Calculated properties

Hf3ZrRh2 (P4/mmm, tetragonal)
functional: PET-MAD-S 1.6 (machine-learned potential)
shear modulus (VRH average): 37.37 GPa
E_VRH: 101.1 GPa
elastic stiffness coefficient c11: 169.9 GPa
elastic stiffness coefficient c12: 110.7 GPa
elastic stiffness coefficient c13: 92.32 GPa
elastic stiffness coefficient c33: 124.5 GPa

Li2KInCl6 (R-3)
functional: MACE-MPA-0 (machine-learned potential)
shear modulus (VRH average): 7.77 GPa
E_VRH: 19.64 GPa
Poisson's ratio (Hill): 0.265
polycrystalline longitudinal elastic wave velocity v_l: 3.264 km s⁻¹
shear sound speed (polycrystalline): 1.847 km s⁻¹
Debye temperature from elastic constants: 202.0 K

Cu3Sc2AlO6 (C2/m, monoclinic)
functional: GGA-PBEsol
shear modulus (VRH average): 54.93 GPa
E_VRH: 147.6 GPa
maximum zone-centre vibrational frequency of the computational cell: 711.5 cm-1
ΔH_mix relative to CuAlO2 (R-3m) and CuScO2 (R-3m): 28.38 meV per atom
Poisson's ratio (Hill): 0.343
polycrystalline longitudinal elastic wave velocity v_l: 6.943 km s⁻¹

Sn5STe4 (R-3m, rhombohedral)
functional: GGA-PBEsol
shear modulus (VRH average): 28.96 GPa
E_VRH: 72.69 GPa
elastic stiffness coefficient c11: 86.98 GPa
elastic stiffness coefficient c12: 24.87 GPa
elastic stiffness coefficient c13: 38.27 GPa
elastic stiffness coefficient c33: 68.29 GPa